Simulation summary

Formula & System & Functional & Remark & Result \\
\hline
reaction Al(Me-amd)Cl* → AlCl* + Me-amd* on Al-terminated RuAl(100) & Me-amd: N,N'-dimethylacetamidinate & harmonic transition-state theory on rev-vdW-DF2 & this method missed its lab check on barriers & lg(k_fwd/s⁻¹) at 200 °C 8.7; lg(k_fwd/s⁻¹) at 300 °C 9.7; lg(k_fwd/s⁻¹) at 400 °C 10.4; base-10 logarithm of the per-site reverse rate constant in s⁻¹ at 300 °C and unit coverages 9.5 \\
the reaction cyclo[C(CH2CH3)(SiH2)CHCHCHCH]* → cyclo[C(CH2CH3)(SiH)CHCHCHCH]* + H* on Si-terminated NiSi2(111) & - & harmonic transition-state theory on r2SCAN+rVV10//rev-vdW-DF2 & the same calculation in rev-vdW-DF2 missed its lab check on barriers & lg(k_fwd/s⁻¹) at 200 °C 8.6; lg(k_fwd/s⁻¹) at 300 °C 9.4; lg(k_fwd/s⁻¹) at 400 °C 10.0; base-10 logarithm of the per-site reverse rate constant in s⁻¹ at 300 °C and unit coverages 5.6 \\
W(110) surface reaction Si(CH3)3(N(CH3)2) → Si(CH3)3 + N(CH3)2 (all species adsorbed) & - & harmonic transition-state theory on rev-vdW-DF2 & this method missed its lab check on barriers; only an estimate, as no saddle converged & lg(k_fwd/s⁻¹) at 200 °C 6.7; lg(k_fwd/s⁻¹) at 300 °C 7.6; lg(k_fwd/s⁻¹) at 400 °C 8.3; base-10 logarithm of the per-site reverse rate constant in s⁻¹ at 300 °C and unit coverages -2.5; common logarithm of the reaction probability per molecule striking the surface from the gas at 300 °C -1.4 \\
scission of surface-bound AlH(CH3) into surface-bound AlH and CH3 on the Al/Co termination of CoAl(110) & - & harmonic transition-state theory on optB88-vdW//rev-vdW-DF2 & the same calculation in rev-vdW-DF2 missed its lab check on barriers & lg(k_fwd/s⁻¹) at 200 °C -4.3; lg(k_fwd/s⁻¹) at 300 °C -1.4; lg(k_fwd/s⁻¹) at 400 °C 0.6; base-10 logarithm of the per-site reverse rate constant in s⁻¹ at 300 °C and unit coverages 5.6 \\